DFT results

We ran r²SCAN on Ti2TaCo3 (space group Imma) and found that its mean Bader basin volume (Ti) is 9.9 Å³, its mean Bader basin volume (Ta) is 15.1 Å³ and its mean Bader basin volume (Co) is 15.8 Å³.